First-principles data

[r²SCAN+rVV10] monoclinic P21/c ZrO₂ with 3.12% cation-site Sr doping and 1.56% of O sites vacant for charge compensation, in-plane lattice fixed to the polar phase's (111) plane at +3% biaxial strain, most stable orientation of this phase, one Zr₃₁SrO₆₃ special quasirandom structure: mean Born effective charge of Sr = 2.69 e, mean Born effective charge of Zr = 5.29 e, mean Born effective charge of O = -2.64 e